Simulation summary

AgSbH4F2 [I4/mmm, No. 139] by DFT-PBEsol (remark: doubtful: the cell and its end members may not have kept one structure) → mixing energy relative to AgSbF6 and AgSbH6 in the Fm-3m structure 2.046 meV/atom